Simulation summary

ordered Sn₀.₂Ge₀.₂Si₀.₆ in C2/m, no. 12 was studied in SOGGA11, where its formation energy equals 0.06 eV per atom.

Within LAK, Pb₂ZrO₄ in I4/mmm, no. 139 is found to have a formation energy of -2.31 eV per atom.

Al3P2As in P3m1 was studied in PET-MAD-S 1.6 (machine-learned potential), where its formation energy equals -0.69 eV per atom.

Ba₂PbO₂S₂ in P2₁/m, no. 11 was studied in DFT (r2SCAN), where its formation energy equals -1.82 eV per atom.

CaAgBr₄ in I4/mcm, no. 140 was studied in DFT-PBEsol, where its formation energy equals -1.24 eV per atom.

Within vdW-DF-cx, AuPd₄In in Cmmm, no. 65 (remark: doubtful: it includes the strain energy of another functional's geometry) is found to have a formation energy of -0.28 eV per atom.

Within PET-OMat-S (machine-learned potential), NiSe₂ in Pa3̄, no. 205 (remark: doubtful: it includes the strain energy of another functional's geometry) is found to have a formation energy of -0.23 eV per atom. Measurements on it find a formation enthalpy of -108.78 kJ/mol.

Within rev-vdW-DF2, SnZr₃S₄Se₄ in P3m1, no. 156 is found to have a formation energy of -1.22 eV per atom.

CuCdF₅ in C2/m, no. 12 was studied in SevenNet-0 (machine-learned potential), where its formation energy equals -1.66 eV per atom.

Within RPA@r²SCAN, MgCeRu₂P₂ in P3̄m1, no. 164 is found to have a formation energy of -0.75 eV per atom.

Cd₂SnHg₃Te₆ in Cm, no. 8 was studied in DFT-PBEsol, where its formation energy equals -0.18 eV per atom.

LaOH in R3̄m, no. 166 was studied in DFT (r2SCAN), where its formation energy equals -2.45 eV per atom.